ordered MnCoGe0.5Si0.5 (space group P4mm, tetragonal) was studied in r2SCAN meta-GGA, where its atomic volume equals 13.2 Å³/atom.